Relaxed structures from a DFT study of Tc on Zr's site in ZrO2 (P21/c)

They can include metastable forms, forms that only their symmetry keeps from distorting, and reference structures, such as a clean host or a free molecule. Many lattices were held, and may come from another functional. Learned potentials proposed many of the starting structures, and made any amorphous part.

A supercell with the defect (96 O, 1 Tc and 47 Zr atoms, charge +3), relaxed in r2SCAN:
144
Lattice="-4.2917 -10.4497 -5.2508 4.2917 -10.4497 5.2508 -11.1685 5.2249 5.2802" pbc="T T T"
Zr -3.397 -10.238 -3.729
O -4.982 -9.114 -2.743
O -4.514 -11.792 -2.5
O -4.489 -6.569 -2.514
O -7.877 -9.561 -1.853
O -2.609 -14.749 -1.844
O -2.621 -9.548 -1.847
O -2.625 -4.329 -1.832
Zr -6.083 -10.664 -1.524
Zr -6.033 -5.439 -1.514
Zr -3.811 -13.276 -1.091
Zr -3.822 -8.066 -1.104
Zr -8.941 -8.016 -1.06
O -2.149 -17.344 -0.769
O -7.273 -12.171 -0.79
O -2.111 -12.156 -0.784
O -12.396 -6.923 -0.806
O -7.259 -6.927 -0.771
O -2.114 -6.941 -0.778
O -10.524 -9.18 -0.18
O -0.239 -19.629 -0.131
O -5.358 -14.473 -0.092
O -0.22 -14.402 -0.129
O -5.415 -9.186 -0.117
O -0.25 -9.19 -0.114
O -10.54 -3.96 -0.074
O -0.238 -3.953 -0.106
O -5.398 -3.939 -0.109
O -4.941 -11.736 0.127
O -10.055 -6.484 0.144
O -4.919 -6.488 0.119
O -3.043 -13.956 0.814
O -8.204 -8.726 0.811
O -3.068 -8.742 0.803
O -13.343 -3.547 0.784
O -8.211 -3.472 0.839
O -3.049 -3.515 0.802
Zr -1.331 -18.066 1.1
Zr -6.496 -12.851 1.121
Zr -1.322 -12.84 1.102
Zr -11.642 -7.619 1.117
Zr -6.48 -7.617 1.116
Zr -1.351 -7.632 1.117
Zr -11.667 -2.402 1.134
Zr -6.482 -2.384 1.103
Zr -1.336 -2.398 1.101
Zr 0.909 -15.46 1.512
Zr -9.395 -10.239 1.531
Zr -4.256 -10.247 1.524
Zr 0.906 -10.246 1.504
Zr -4.255 -4.997 1.518
Zr 0.905 -5.001 1.527
Zr -4.23 0.215 1.479
Zr -4.219 -15.425 1.584
Zr -9.39 -4.998 1.569
O -2.541 -11.345 1.838
O -7.664 -6.101 1.845
O -2.548 -0.883 1.813
O -7.674 -0.828 1.81
O -2.566 -16.6 1.862
O -7.691 -11.371 1.852
O -2.564 -6.152 1.876
O -12.848 -6.143 1.851
O -5.897 1.571 2.315
O -5.836 -14.333 2.542
O -0.671 -14.342 2.506
O -10.954 -9.112 2.502
O -5.825 -9.104 2.528
O -0.659 -9.118 2.506
O -10.973 -3.866 2.547
O -5.809 -3.857 2.527
O -0.686 -3.89 2.523
O -0.189 -11.795 2.731
O -5.376 -1.279 2.749
O -5.411 -17.001 2.751
O -10.507 -11.795 2.765
O -5.35 -11.787 2.765
O -10.493 -6.564 2.761
O -5.328 -6.57 2.757
O -0.209 -6.554 2.81
O -10.479 -1.309 2.768
O -8.613 -14.816 3.368
O -8.612 -9.558 3.433
O 1.684 -9.554 3.407
O -3.492 -4.349 3.439
O -8.619 0.931 3.398
O -3.494 -14.783 3.451
O -3.487 -9.541 3.453
O -8.635 -4.331 3.465
Zr -6.918 -10.678 3.749
Zr -1.771 -10.663 3.72
Zr -12.078 -5.452 3.749
Zr -6.924 -5.438 3.742
Zr -1.773 -5.399 3.707
Zr -6.897 -15.845 3.821
Zr -12.073 -10.663 3.756
Zr -12.097 -0.214 3.778
Zr -6.966 -0.247 3.763
Zr 0.474 -13.278 4.139
Zr 0.495 -8.092 4.129
Zr -4.692 -8.043 4.107
Zr -9.827 -13.289 4.163
Zr -4.675 -13.257 4.18
Zr -9.818 -8.059 4.159
Zr -9.863 -2.844 4.19
Zr -4.692 -2.814 4.158
Zr -9.834 2.403 4.178
O -8.115 -12.181 4.468
O -2.965 -12.162 4.463
O 2.191 -12.168 4.45
O -8.065 -6.968 4.467
O -2.868 -7.023 4.547
O -8.139 -1.696 4.475
O -1.135 -9.145 5.136
O -6.099 -9.179 5.194
O -6.267 -3.956 5.163
O -10.931 -11.734 5.386
O -5.797 -11.734 5.401
O -0.619 -11.706 5.353
O -10.914 -6.506 5.383
O -5.707 -6.506 5.389
O -10.945 -1.281 5.418
O -5.787 -1.29 5.391
O -10.928 3.947 5.392
O -0.766 -6.625 5.549
O 1.249 -8.75 6.018
O -3.888 -3.579 6.032
O -9.043 1.692 6.041
O -9.031 -8.755 6.057
O -3.678 -8.626 6.11
O -9.072 -3.508 6.066
Zr -7.345 -7.622 6.382
Tc -2.227 -7.568 6.379
Zr -7.371 -2.382 6.39
Zr -5.155 -10.292 6.845
Zr -5.188 -4.971 6.763
O -3.288 -6.262 6.991
O -8.551 -11.361 7.119
O -8.525 -6.122 7.095
O -8.565 -0.904 7.118
O -6.689 -9.103 7.794
O -6.682 -3.883 7.77
O -6.176 -6.556 8.003
Zr -7.777 -5.457 9.011
